Calculated properties

| formula | space group | system | theory | remark | result |
|---|---|---|---|---|---|
| monoclinic Nb3MgO8 | Cm | - | r2SCAN | has imaginary modes; without LO-TO splitting | ω_max(Γ) 924 cm⁻¹ |
| monoclinic AlAgTeSe | Cc | hole transport | r2SCAN + SOC | - | thermoelectric power (TEP) at 900 K with doping of 1e+18 per cubic centimetre 705 μV K⁻¹; thermoelectric power (TEP) at 900 K with doping of 1e+19 per cubic centimetre 508 μV K⁻¹; thermoelectric power (TEP) at 900 K with doping of 1e+20 per cubic centimetre 317 μV K⁻¹; thermoelectric power (TEP) at 900 K with doping of 1e+21 per cubic centimetre 151 μV K⁻¹ |